Simulation summary

With Stillinger-Weber (force field), we obtain for Cd$_2$Se$_2$TeZn in P3m1 (remark: without LO-TO splitting) a top zone-centre optical mode of 298 cm^-1.
With PET-MAD-S 1.6 (machine-learned potential), we obtain for In$_2$Mg$_3$ in P$\bar{3}$m1 a lowest Γ-point phonon frequency excluding acoustic modes (imaginary reported as negative) of 53.73 cm^-1.
With rev-vdW-DF2, we obtain for AlPRu$_2$ in P4/mmm a lowest Γ-point phonon frequency excluding acoustic modes (imaginary reported as negative) of 117.8 cm^-1.
Calculations on ordered PbS$_{0.4}$Se$_{0.6}$ in I4/mmm with WC yield a theoretical E$_{gap}$ of 0.26 eV.
With GGA-PBEsol, we obtain for Cd$_4$In$_2$S$_8$Zn in I$\bar{4}$m2 a theoretical E$_{gap}$ of 1.17 eV.
With r2SCAN meta-GGA, we obtain for AgCl$_4$Cs$_5$ in I4/mmm (-1.6% [001] uniaxial strain) a volume of 44.3 Å3/atom.
With GGA-PBEsol, we obtain for CoNbSi in P$\bar{6}$2m a C44 of 152.7 GPa, a VRH Poisson's ratio of 0.279, a polycrystalline longitudinal sound velocity of 7.186 km/s, a transverse acoustic velocity v$_T$ in polycrystalline form of 3.981 km/s and a θ$_D$ from the mean sound velocity of 560.0 K.
With WC, we obtain for B$_2$NP in P3m1 a C33 of 658.5 GPa, a C44 of 165.3 GPa, a VRH Poisson's ratio of 0.162, an empirical Vickers hardness estimate of 28.82 GPa, a polycrystalline longitudinal sound velocity of 12.29 km/s and a transverse acoustic velocity v$_T$ in polycrystalline form of 7.804 km/s.